First-principles data

Formula	Case	Functional	Remark	Result
the reaction Ru(PhEt)(chd)* → Ru(chd)* + PhEt* on Ru(10-15) precovered with 11.8 H per nm²	1.69 nm² cell, PhEt: ethylbenzene, chd: 1,3-cyclohexadiene	harmonic transition-state theory on r²SCAN+rVV10//rev-vdW-DF2	the same calculation in rev-vdW-DF2 missed its lab check on clean surfaces' barriers; the barrier may be too high, as the path starts above the reactants' lowest state; any barrier to entering the layer is left out; may be too fast, as any rise to the separated fragments isn't counted	log₁₀ of the reaction probability per gas-surface collision at 300 °C, without blocking by the layer 0.0
reaction TiCl4* → TiCl3* + Cl* on Al-terminated γ-TiAl(110) precovered with 8.8 Cl per nm²	lateral cell area: 1.37 nm²	harmonic transition-state theory on optB88-vdW//rev-vdW-DF2	the same calculation in rev-vdW-DF2 missed its lab check on clean surfaces' barriers; the layer has a lower arrangement that the search missed; the surface itself rearranges; the layer rearranges into a higher form than its reference, and a lower one may exist; the search may have missed a lower arrangement of the layer; may include a further rebuilding of the surface; the layer is metastable; only an estimate, as no saddle converged; may be too fast, as any rise to the separated fragments isn't counted	log₁₀ of the reaction probability per gas-surface collision at 300 °C, without blocking by the layer -24.6
reaction IrCp(CO)2* → IrCp(CO)* + CO* on Ir(111) precovered with 5.6 NH per nm²	lateral cell area: 1.61 nm²	harmonic transition-state theory on r²SCAN+rVV10//rev-vdW-DF2	the same calculation in rev-vdW-DF2 missed its lab check on clean surfaces' barriers; the layer has a lower arrangement that the search missed; counts from the reactant's rearranged layer; the top may be too high, as its layer is in a higher form than the reactant's; the search may have missed a lower arrangement of the layer; may be too fast, as any rise to the separated fragments isn't counted	log₁₀ of the reaction probability per gas-surface collision at 300 °C, without blocking by the layer 0.0
the reaction SiH3Cl* → SiH3* + Cl* on Ni/Si-terminated NiSi(111) precovered with 2.6 PF3 per nm²	1.16 nm² cell	harmonic transition-state theory on RPBE//rev-vdW-DF2	any barrier to entering the layer is left out	log₁₀ of the reaction probability per gas-surface collision at 300 °C, without blocking by the layer -14.8
decomposition of surface-bound CH3OH to surface-bound CH2OH and H on Mo(321) with 1.2 coadsorbed C6H6 per nm²	lateral cell area: 1.67 nm²	harmonic transition-state theory on r²SCAN+rVV10//rev-vdW-DF2	the same calculation in rev-vdW-DF2 missed its lab check on clean surfaces' barriers; any barrier to entering the layer is left out	log₁₀ of the reaction probability per gas-surface collision at 300 °C, without blocking by the layer -0.1
the reaction Co(iPr-dad)2* → Co(CH3CH(CH3)NCHCNCH(CH3)CH3)(iPr-dad)* + H* on Si-terminated CoSi2(111) precovered with 2.0 N(CH3)2 per nm²	1.49 nm² cell, iPr-dad: 1,4-diisopropyl-1,4-diazabutadiene	harmonic transition-state theory on RPBE//rev-vdW-DF2	the barrier may be too high, as the path starts above the reactants' lowest state; any barrier to entering the layer is left out; may be too fast, as any rise to the separated fragments isn't counted	log₁₀ of the reaction probability per gas-surface collision at 300 °C, without blocking by the layer -29.2
reaction Mo((CH3)3CN)2(N(CH3)2)2* → Mo((CH3)3CN)2(N(CH3)2)* + N(CH3)2* on Si-terminated tetragonal MoSi2(112) precovered with 4.8 H per nm²	lateral cell area: 1.65 nm²	harmonic transition-state theory on RPBE//rev-vdW-DF2	may be too fast, as any rise to the separated fragments isn't counted	log₁₀ of the reaction probability per gas-surface collision at 300 °C, without blocking by the layer -16.9
SiH3Cl(ads) → SiH3(ads) + Cl(ads) on Si-terminated IrSi(011), axes b < a < c, at an Ir precoverage of 19.1 nm⁻²	lateral cell area: 1.57 nm²	harmonic transition-state theory on r²SCAN+rVV10//rev-vdW-DF2	the same calculation in rev-vdW-DF2 missed its lab check on clean surfaces' barriers; the path may rise further; only an estimate, as no saddle converged; may be too fast, as any rise to the separated fragments isn't counted; a reactant or product has no intact minimum; further bonds break past the saddle	log10 of the probability of reaction per surface impingement from the gas at 300 °C 0.0
the reaction Rh(C2H4)2(acac)* → Rh(C2H4)(acac)* + C2H4* on Rh(111) precovered with 5.7 NH per nm²	1.57 nm² cell, acac: acetylacetonate	harmonic transition-state theory on RPBE//rev-vdW-DF2	the barrier may be far too high, as the path may not begin at the reactant's lowest pose; any barrier to entering the layer is left out; DFT didn't follow the whole path; may be too fast, as any rise to the separated fragments isn't counted	log₁₀ of the reaction probability per gas-surface collision at 300 °C, without blocking by the layer -33.7
Al(CH3)2Cl* → Al(CH3)Cl* + CH3* on Cl-precovered (6.6 nm⁻²) Al/Co-terminated CoAl(110)	lateral cell area: 0.91 nm²	harmonic transition-state theory on rev-vdW-DF2	this method missed its lab check on clean surfaces' barriers; the program warned about an electronic state; the layer rearranges into a higher form than its reference, and a lower one may exist; any barrier to entering the layer is left out; may be too fast, as any rise to the separated fragments isn't counted	log₁₀ of the reaction probability per gas-surface collision at 300 °C, without blocking by the layer -6.8
reaction NbH3Cp2* → NbH2Cp2* + H* on Si-terminated NbSi2(10-12) precovered with 4.9 I per nm²	lateral cell area: 2.05 nm²	harmonic transition-state theory on r²SCAN+rVV10//rev-vdW-DF2	the same calculation in rev-vdW-DF2 missed its lab check on clean surfaces' barriers; the surface itself rearranges; any barrier to entering the layer is left out; may be too fast, as any rise to the separated fragments isn't counted	log₁₀ of the reaction probability per gas-surface collision at 300 °C, without blocking by the layer -1.6
reaction Al(C2H5)3* → Al(C2H5)2* + C2H5* on Al/Ni-terminated NiAl(110) precovered with 3.0 (EtCp) per nm²	lateral cell area: 1.64 nm²	harmonic transition-state theory on r²SCAN+rVV10//rev-vdW-DF2	the same calculation in rev-vdW-DF2 missed its lab check on clean surfaces' barriers; may be too fast, as any rise to the separated fragments isn't counted	log₁₀ of the reaction probability per gas-surface collision at 300 °C, without blocking by the layer -13.4